Compound	Space group	Case	Functional	Result
Mg4 Sn3	Immm, #71	0.5 GPa	r2SCAN+SOC	density of states within about 0.2 eV of the Fermi level 0.366 states/eV per atom
YCu3B2	P6/mmm	-	PBEsol	density of states within about 0.2 eV of the Fermi level 0.551 states/eV per atom; shear modulus (Hill average) 77.47 GPa; Young's modulus (Hill average) 200.8 GPa; elastic constant C11 263.5 GPa; elastic constant C12 90.69 GPa; elastic constant C13 140.3 GPa
Ag5 Hf1	P4/mmm, #123	-	TPSS	density of states within about 0.2 eV of the Fermi level 0.527 states/eV per atom
iodine (I)	I4/mmm, #139	6 GPa	r2SCAN	density of states within about 0.2 eV of the Fermi level 0.427 states/eV per atom; mean Fermi velocity 13.83 10⁵ m/s
Pt2 S4 Ta1 Te2	C2/m, #12	biaxial ε_∥ = +4.5%, (001) plane	r2SCAN	density of states within about 0.2 eV of the Fermi level 0.493 states/eV per atom; energy relative to the unstrained cell 38.78 meV/atom; mean in-plane stress, positive in tension 5.760 GPa
Ge1 P1 Zr3	Cmcm, #63	-	PBEsol	density of states within about 0.2 eV of the Fermi level 0.659 states/eV per atom; shear modulus (Hill average) 44.72 GPa; Young's modulus (Hill average) 119.5 GPa; Poisson's ratio (Hill average) 0.336; longitudinal speed of sound in a polycrystal 5.292 km/s; transverse speed of sound in a polycrystal 2.632 km/s
Cu4 Ni1 Rh5	P3m1, #156	-	HSE06	density of states within about 0.2 eV of the Fermi level 0.793 states/eV per atom
vanadium digermanide (VGe2)	P6222, #180	+3.6% biaxial strain in (11-20), no Poisson relaxation	PBEsol	density of states within about 0.2 eV of the Fermi level 0.698 states/eV per atom; energy relative to the unstrained cell 40.87 meV/atom; mean in-plane stress, positive in tension 11.63 GPa
CuInNiSn2	P3m1	-	PBEsol	density of states within about 0.2 eV of the Fermi level 0.403 states/eV per atom
Mo1 S4 Ti1	P-6m2, #187	biaxial ε_∥ = -1%, (0001) plane	LDA	density of states within about 0.2 eV of the Fermi level 0.252 states/eV per atom
L12 VIr3	-	2 GPa	SCAN	density of states within about 0.2 eV of the Fermi level 0.460 states/eV per atom; mean Fermi velocity 5.367 10⁵ m/s
BaMg2LaCo	P4/mmm	-	HSE06	density of states within about 0.2 eV of the Fermi level 0.450 states/eV per atom
Al3 Co3 Mo1 Nb1	Pmm2, #25	-	MS-PBEl	density of states within about 0.2 eV of the Fermi level 0.549 states/eV per atom; spin polarisation near the Fermi level 22.46 %; largest spin moment on one atom 1.749 μB
Ta2GaCl6	C2/m	-	rev-vdW-DF2	density of states within about 0.2 eV of the Fermi level 0.164 states/eV per atom
Ca2 Cd3 La1 Pd1 Pt2	Amm2, #38	-	vdW-DF-cx	density of states within about 0.2 eV of the Fermi level 0.487 states/eV per atom
Ag6 Rh1	I4/mmm, #139	-	HISS	density of states within about 0.2 eV of the Fermi level 0.242 states/eV per atom; spin polarisation near the Fermi level -18.48 %; largest spin moment on one atom 1.375 μB